Computed values

We ran WC on HfZrNb2O8 (Pm) and found that its electronic density of states near the Fermi level (within about 0.4 eV) is 0.403 states/eV per atom.
We ran LAK on CsK₂ (P6₃/mmc) (-3% biaxial strain in the (0001) plane) and found that its electronic density of states near the Fermi level (within about 0.4 eV) is 0.763 states/eV per atom.
When WMoZn12 (R-3m) (-1.5% biaxial strain in the (0001) plane) is calculated with DFT-PBEsol (remark: doubtful), the electronic density of states near the Fermi level (within about 0.4 eV) is 0.371 states/eV per atom.
When PtNi₃PbSi (P3m1) is calculated with DFT-PBEsol, the electronic density of states near the Fermi level (within about 0.4 eV) is 0.573 states/eV per atom.